Simulation summary

monoclinic HfO2, nearest-neighbor S_O–Nb_Hf pair, charge -1, spin 1, on the O site with 3 Hf at a mean 2.08 Å, about C1 symmetry, nucleus: Nb with 6 O at 2.16 to 2.25 Å and 1 S at 2.34 Å, part of the defect and with the most spin | HSE06 (remark: transition-metal guests' couplings missed their lab check; much of the isotropic part may be the PAW potential's error; the PAW potential put a test molecule's isotropic part far off; the orbital term is left out, and may be large) | principal component of A(⁹³Nb) with the smallest absolute value -178 MHz | ⁹³Nb HFC principal value (middle in magnitude) -249 MHz | ⁹³Nb HFC principal value (largest in magnitude) -257 MHz | A_iso,core(⁹³Nb) -41.0 MHz